Computed values

Within DFT (PBEsol), ZrHfO4 (space group C2) is found to have a ΔH$_f$ of -3.3 eV/atom.

Within DFT (PBEsol), GeTiO$_3$ (space group P4mm) (remark: doubtful: it includes the strain energy of another functional's geometry) is found to have a ΔH$_f$ of -2.2 eV/atom.

Within DFT (PBEsol), TaAl (space group P4/mmm) is found to have a ΔH$_f$ of -0.2 eV/atom. In the lab, TaAl (phase not stated) shows a formation enthalpy of -19.2 kcal/mol, or -0.416 eV/atom (298 K).

NbMo$_3$N$_4$ (space group P$\bar{6}$m2) (P-6m2 order with 12% unlike pairs) was studied in PET-MAD-S 1.6 (machine-learned potential), where its ΔH$_f$ equals -0.7 eV/atom.

Within DFT-LDA, ordered GeS$_{0.125}$Se$_{0.875}$ (space group Pm) is found to have a ΔH$_f$ of -0.2 eV/atom.

Within PET-OMAD-S (machine-learned potential), ordered Hg$_{0.8}$Zn$_{0.2}$Se$_{0.2}$Te$_{0.8}$ (space group R3m) is found to have a ΔH$_f$ of -0.2 eV/atom.

Ta$_3$Si$_3$CGe$_5$ (space group P3m1) was studied in optB88-vdW, where its ΔH$_f$ equals 0.4 eV/atom.

Within MACE-MPA-0 (machine-learned potential), T′-La$_2$PdO$_4$ is found to have a ΔH$_f$ of -2.7 eV/atom.

Within DFT (PBEsol), ZrNbTi$_2$Si$_4$ (space group Pmm2) is found to have a ΔH$_f$ of -0.6 eV/atom.

Cd3ZnSSe3 (space group R3m) was studied in PET-OMat-S (machine-learned potential), where its ΔH$_f$ equals -0.6 eV/atom.

Within DFT-LDA, Ni$_4$Ti$_3$Al (space group Im$\bar{3}$m) (remark: doubtful: it includes the strain energy of another functional's geometry) is found to have a ΔH$_f$ of -0.4 eV/atom.

Within DFT (PBEsol), Nb$_2$MoN$_3$ (space group P$\bar{3}$m1) (remark: doubtful: it includes the strain energy of another functional's geometry) is found to have a ΔH$_f$ of -1.1 eV/atom.

Within DFT (PBE), Ta3O2 (space group Aem2) is found to have a ΔH$_f$ of -1.5 eV/atom.

Within r2SCAN meta-GGA, Ge2Al2Se5 (space group P-3m1) (remark: doubtful: it includes the strain energy of another functional's geometry) is found to have a ΔH$_f$ of -0.5 eV/atom.

Mn6IrCoN2 (space group Fm-3m) was studied in DFT (PBE), where its ΔH$_f$ equals -0.1 eV/atom.

Within r2SCAN+rVV10, WCr3O12 (space group Pm) (remark: doubtful: it includes the strain energy of another functional's geometry) is found to have a ΔH$_f$ of -1.7 eV/atom.